DFT results

crystal; theory; remark; energy of formation from Al(s), HF(g), HI(g) and H2(g) [eV]
AlFI3* on Al-terminated Al3Ta(110); r2SCAN+rVV10//rev-vdW-DF2; "the same calculation in rev-vdW-DF2 missed its lab check; an adsorbate has partly split; some starts fell apart, so it may be short-lived"; -6.87